We ran HSE06-D3(BJ)//r²SCAN+rVV10 on the reaction O-H* + Ta(NMe2)5 → O-Ta(NMe2)4* + HNMe2 (Ta(NMe2)5 = pentakis(dimethylamido)tantalum) at a full inhibitor layer of bis(dimethylamino)dimethylsilane (bound by SiMe2(NMe2)2 + H* → SiC4H12N* + C2H7N; 2.1 per nm²), less one molecule per cell, on a-SiO$_2$ slab with 4.1 surface OH per nm² (supercell area of 1.45 nm²) (remark: not checked against measurements; one patch of a glass that a learned potential made; the reference layer relaxed to a lower form; the slab has a lower form) and found that its E$_{TS}$ relative to the separated reactants is -0.48 eV, its activation energy from the adsorbed state is 0.49 eV, its E$_{TS}$(inhibited) − E$_{TS}$(uninhibited), each at its best site is 0.77 eV, its ΔE$_{rxn}$ (separated reactants → adsorbed products) is -1.07 eV and its overall reaction energy, separated reactants to separated products is -0.65 eV.